Calculated properties

| Crystal | Symmetry | Case | Method | Remark | Result |
|---|---|---|---|---|---|
| cubic TiC | Fm$\bar{3}$m, no. 225 | Pd substitutional on Ti, chemical potentials bounded by the elemental phases or spontaneous vacancy formation, competing compounds not considered | r²SCAN | not checked against measurements | solution energy (Ti-rich, Pd from bulk Pd) 3.88 eV; solution energy (C-rich, Pd from bulk Pd) 3.08 eV |
| TiTaN2 | I41/amd | interstitial H, most stable site, H next to 2 Ta and 2 Ti and 4 N, H taken from H2 gas | RPBE on rescaled r2SCAN geometries | not checked against measurements; the real crystal is probably full of vacancies, unlike this ideal one | solution energy (without zero-point energy) 2.28 eV; solution energy (with zero-point energy from r2SCAN) 2.43 eV |
| WN | Pm-3m | Cl trapped at a vacancy of N, Cl next to 4 W and 8 N, including the vacancy's formation, Cl taken from HCl with release of H2, removed N referred to the pure element | PBEsol on rescaled r2SCAN geometries | not checked against measurements | solution energy (without zero-point energy) 3.88 eV; solution energy (with zero-point energy from r2SCAN) 3.90 eV |
| tetragonal TiAl$_3$ | I4/mmm, no. 139 | K substitutional on Al, most favorable crystallographically distinct site | r²SCAN | not checked against measurements | solution energy (against bulk K and bulk Al) 4.97 eV |
| TaN | P-62m | Fe on Ta's site, the lowest of the inequivalent sites | PBEsol on r2SCAN geometries | not checked against measurements; may not be converged with the cell's size | solution energy (against bulk Fe and bulk Ta) 2.54 eV |